Computed values

compound  space group  system  functional  remark  result
Si32P4O74 model of phosphosilicate glass with one phosphorus atom per eight silicon atoms  -  reaction Si-O + HF → Si-F + H-O of one molecule with one Si-O bond, mean over 3 typical bonds  r2SCAN on r2SCAN+rVV10 geometries  the same calculation in r2SCAN+rVV10 missed its lab check on reaction energies; the glass is a bond-switching model  reaction energy ΔE referenced to the isolated molecule and the bare glass, negative if favorable 0.12 eV
beta-gallium oxide  C2/m  oxygen-site carbon (C_{O}), charge +3, spin 1/2, on the O site with 3 Ga at a mean 1.91 Å, about C1 symmetry, nucleus: Ga with 4 O at 1.79 to 1.95 Å, 2.59 Å from the atom with the most spin  DD-PBE0 on HSE06 geometries  this charge is never the stable one  ⁶⁹Ga quadrupole coupling constant 40.3 MHz; ∫(ρ↑ − ρ↓) dV over the atom's Voronoi cell 0.017 electrons
gaseous NHCl2  -  -  PBE0-D3(BJ)  -  d(N-H), centre to ligand 1.018 Å; d(N-Cl), centre to ligand 1.735 Å; partial charge on the central N from IAO population analysis -0.47 e; Bader charge of the central N atom -0.51 e
α-cristobalite SiO2(101) with 4.9 single silanols per nm²  -  surface O atom (bonded to Si, and to Si of the adsorbate; 0.1 Å above the adsorbate-free surface's top heavy atom) beside the adsorbed product of the step O-SiMe2(NMe2)* + N2O → O-SiMe(NMe2)(OMe)* + N2 (earlier: SiMe2(NMe2)2 binds at O-H and loses NMe2 as HNMe2), coverage 0.61 per nm²  r2SCAN ΔSCF on r2SCAN+rVV10 geometries  its lab check passed, but had no case like this; the product may have lower forms  O 1s core-level binding energy (CLBE, from the surface's pre-adsorption vacuum level, aligned to one measured peak) 537.95 eV; O 1s BE shift from the substrate signal -0.02 eV; initial-state contribution to the substrate-referenced oxygen 1s binding-energy shift 0.01 eV; final-state contribution to the O 1s core-level shift relative to the substrate peak -0.03 eV